r²SCAN predicts that Cd migration by the interstitial mechanism in TaN in P-62m has a net Bader charge of the Cd atom in the transition state of 0.01 e, a magnetic moment of Cd at the transition state of 0 μB, a saddle-point relaxation volume of 24.0 Å3, a shortest Cd-N interatomic distance at the saddle point of 2.00 Å and a shortest Cd-Ta interatomic distance at the saddle point of 2.29 Å. r²SCAN predicts that a complex of substitutional Na on the Cd site and a missing Cd atom in zinc-blende cadmium(II) telluride (charge -1, atom: Cd with 3 Te at 2.76 to 2.78 Å, 5.1 Å from the defect) has a ground-state partial charge on cadmium from Bader analysis of 0.57 e and a shift in the QTAIM atomic charge of Cd from its value in the defect-free crystal of -0.04 e.